Simulation summary

We ran r2SCAN on Eu₂Zn₇Al [P4̄m2] and found that its total magnetic moment per atom is 1.40 Bohr magnetons per atom.
We ran optB88-vdW on NiZnAs [F-43m] and found that its C44 is 36.88 GPa, its polycrystalline Poisson's ratio ν (Hill average) is 0.357, its polycrystalline longitudinal sound velocity is 4.659 km/s, its transverse sound velocity vt of the polycrystalline aggregate is 2.197 km/s and its Debye temperature from elastic constants is 294.9 K.